Relaxed structures from a DFT study of the gas-phase ligand exchange Mo(CH2CHCH2)Cp(CO)2 + BCl3 → MoCpCl(CO)2 + BCl2CH2CHCH2

They can include metastable forms and fragments. Learned potentials proposed many of the starting structures.

An intermediate (1 B, 10 C, 3 Cl, 10 H, 1 Mo and 2 O atoms, singlet), relaxed in ωB97X-D3(BJ):
27
pbc="F F F"
Mo 0.074 -0.771 -0.28
C -0.082 2.393 0.044
H 0.322 3.393 -0.195
H -0.056 2.319 1.141
C 0.859 1.365 -0.55
H 1.866 1.357 -0.114
C 0.756 0.841 -1.846
H 1.659 0.558 -2.392
H -0.103 1.083 -2.475
C 0.446 -0.324 2.018
H 0.829 0.62 2.402
C 1.226 -1.432 1.575
H 2.313 -1.496 1.616
C 0.333 -2.479 1.165
H 0.619 -3.478 0.84
C -0.999 -1.99 1.32
H -1.918 -2.538 1.118
C -0.912 -0.668 1.862
H -1.754 -0.005 2.06
C -0.649 -1.894 -1.774
O -1.062 -2.596 -2.574
C 1.805 -1.409 -1.051
O 2.783 -1.8 -1.497
Cl -2.062 0.44 -0.75
B -1.606 2.383 -0.445
Cl -1.903 3.186 -2.061
Cl -2.783 2.942 0.842
